Q: What does PBE give for the (100) face of TaW (P2/m) (film 3.8 angstroms in thickness)?
A: The surface energy is 3.08 J/m2.

Task: estimate the SCAN result for the (110) face of B1 AlN (film 8.6 angstroms in thickness) (remark: doubtful: it includes the strain energy of another functional's geometry).
Answer: surface energy 3.51 J/m2

Q: What does RPBE give for the (001) face of Ti7C2N5 (C2/m) (film 13.2 angstroms in thickness)?
A: The surface energy is 2.02 J/m2.

Task: estimate the PW91 result for the (110) face of cubic InN (film 10.7 angstroms in thickness) (remark: doubtful: it includes the strain energy of another functional's geometry).
Answer: surface energy 1.27 J/m2